RPBE//r²SCAN+rVV10 predicts that a neutral Ga atom on Si's site in Cl-covered Si(110) (1.25 nm² cell) (remark: r2SCAN+rVV10 missed its lab check; includes the strain of a crowded layer) has a segregation energy from the sixth atomic layer to the top atomic layer (negative if favourable) of 0.10 eV, a segregation energy from the sixth atomic layer to the second atomic layer (negative if favourable) of 0.05 eV, a segregation energy from the sixth atomic layer to the third atomic layer (negative if favourable) of 0.00 eV, a segregation energy from the sixth atomic layer to the fourth atomic layer (negative if favourable) of -0.01 eV and a segregation energy from the sixth atomic layer to the top atomic layer, with that site's Cl gone to the gas as ½ Cl2 (negative if favourable) of 0.40 eV.
r²SCAN+rVV10 predicts that single Ta atom on freestanding pristine monolayer 1T-ZrS2 (remark: this method missed its lab check; may not be converged) has a binding energy (at its deepest site, against the free atom, positive if bound) of 5.79 eV, an energy relative to the free atom (at the transition state for passing through) of -3.85 eV, an energy relative to bulk Ta (at its deepest site) of 2.52 eV and an energy relative to bulk Ta (at the transition state for passing through) of 4.46 eV.
DFT (r2SCAN) gives Mo (Im-3m) (in shear on (123) along [-1-11], other stresses relaxed) a strain energy (at 19.2% shear strain) of 207.7 meV/atom and a strain energy (at 21% shear strain) of 236.2 meV/atom.
HSE06 on r²SCAN+rVV10 geometries gives a free-standing (100) film of 6 cation layers cut from monoclinic (P21/c) Hf0.5Zr0.5O2 (Hf and Zr in alternate planes, with 1 NH3 taken up on each face per 27 Å² cell) (remark: not checked against measurements; sensitive to the arrangement of H; the k-mesh can miss a band edge) an ionisation energy (mean of both faces) of 6.20 eV, an electron affinity (mean of both faces) of 1.13 eV and a computed band gap (counting any surface states) of 5.06 eV.
DFT (r2SCAN) gives an O atom (bonded to 1 In, 1 Ga and 2 Zn; 3.09 Å from the defect) at an O vacancy (charge +2; the missing O was bonded to 3 In; nearest metals In at 2.3 Å, In at 2.5 Å, In at 2.7 Å, In at 3.2 Å and Ga at 3.5 Å) in InGaZnO4 quenched into the amorphous state at 270 K ps⁻¹ (remark: such values missed their lab check; a learned potential made the glass) a quadrupole coupling C_Q of ¹⁷O of -3.25 MHz and a field-gradient asymmetry η of 0.40.
DFT (r2SCAN) gives O interstitial in an amorphous Ga-Zn mixed oxide (Ga:Zn = 2:1 by moles of metal) (at a site where it rests at charge 0 as a peroxide ion, with O bonded to Ga at 1.89 Å, Ga at 2.00 Å, Zn at 2.45 Å, and O bonded to Zn at 1.97 Å, Ga at 2.07 Å, Fermi level at the conduction band minimum, against ½O2) (remark: a learned potential made the glass; not checked against measurements, and a related check on crystals missed; one site in one model) a formation energy (charge 0) of 0.93 eV and a formation energy (charge -2) of -1.44 eV.
DFT (PBEsol) gives A15 V3As (Pm-3n) (r2SCAN structure) a product ρλ of resistivity and mean free path (constant mean free path) of 23.4 ×10⁻¹⁶ Ω m².
PW6B95-D3(BJ)//ωB97X-D3(BJ) predicts that the gas-phase reaction Si(CH3)2(N(CH3)2)2 + Si(OCH3)(OSiH3)3 → Si(CH3)2(N(CH3)2)(OSi(OSiH3)3) + N(CH3)3 (second reactant: a molecular model of a methoxy group; surface modeled: silica) (remark: not checked against measurements) has an activation enthalpy at 298 K (from separated reactants, singlet path) of 253.1 kJ/mol.